Compound; Space group; Case; Method; Remark; Result
SbS2; C2/m, No. 12; Hf on the Sb site (HfSb); r²SCAN+rVV10, against HSE06's band edges; -; "donor level below the CBM 0.91 eV; acceptor ionization energy 0.81 eV; depth of the defect's deepest level from the nearer band edge 0.81 eV"
Cu6Zn3Sn3Se4S8; Cm, No. 8; Ru on the Cu site (RuCu); r²SCAN, against HSE06's band edges; -; "donor level below the CBM 0.32 eV; depth of the defect's deepest level from the nearer band edge 0.32 eV; defect-related photoluminescence (PL) peak energy 0.51 eV; classical capture barrier height in the configuration coordinate diagram 0.75 eV"
wurtzite AlN; P63mc, No. 186; interstitial H (H_i); r²SCAN, against HSE06's band edges; -; "donor level below the CBM 2.40 eV; acceptor ionization energy 3.20 eV; depth of the defect's deepest level from the nearer band edge 2.40 eV; E_f(H_i⁺) at the VBM referenced to H2(g) -0.18 eV"
BaGa(BO3)F2; P63/m; Cu on B's site; r²SCAN, against HSE06's band edges; -; "donor level below the CBM 5.94 eV; acceptor ionization energy 2.90 eV; depth of the defect's deepest level from the nearer band edge 2.90 eV; defect-related photoluminescence (PL) peak energy 3.21 eV; classical capture barrier height in the configuration coordinate diagram 2.33 eV"
magnesium tantalum nitride MgTa2N3; P63/mcm, No. 193; interstitial H (H_i); a hydrogen-like model (on r²SCAN's band mass); a hydrogen-like estimate; "donor level below the CBM 0.00 eV; depth of the defect's deepest level from the nearer band edge 0.00 eV"
barium vanadium oxide Ba2V2O7; P-1, No. 2; Sn on the vanadium site (Sn_V); r²SCAN, against HSE06's band edges; -; "donor level below the CBM 3.65 eV; acceptor ionization energy 1.50 eV; depth of the defect's deepest level from the nearer band edge 1.50 eV; defect-related photoluminescence (PL) peak energy 2.90 eV; classical capture barrier height in the configuration coordinate diagram 2.54 eV"
verbeekite (PdSe2); -; interstitial Na (Na_i); a hydrogen-like model (on r²SCAN's band mass); a hydrogen-like estimate; "donor level below the CBM 0.01 eV; depth of the defect's deepest level from the nearer band edge 0.01 eV"
Zn2AlO2N; Cmc21, No. 36; Ti on the Al site (TiAl); a hydrogen-like model (on r²SCAN's band mass); a hydrogen-like estimate; "donor level below the CBM 0.05 eV; depth of the defect's deepest level from the nearer band edge 0.05 eV"
Sc2Ge2O7; Fd-3m; interstitial H; r²SCAN, against HSE06's band edges; -; "donor level below the CBM 1.68 eV; depth of the defect's deepest level from the nearer band edge 1.68 eV; acceptor ionization energy 3.92 eV; E_f(H_i⁺) at the VBM referenced to H2(g) -1.40 eV"
ilmenite-type ZnTiO3; -; interstitial Co (Co_i); r²SCAN, against HSE06's band edges; -; "donor level below the CBM 0.69 eV; depth of the defect's deepest level from the nearer band edge 2.29 eV"
orthorhombic CaZrO3; Pnma; interstitial P; r²SCAN, against HSE06's band edges; -; "donor level below the CBM 1.97 eV; acceptor ionization energy 3.67 eV; depth of the defect's deepest level from the nearer band edge 2.50 eV"
ordered GeTe0.5Se0.5; Pm, No. 6; interstitial Zn (Zn_i); r²SCAN+rVV10, against HSE06's band edges; -; "donor level below the CBM 0.08 eV; depth of the defect's deepest level from the nearer band edge 0.08 eV"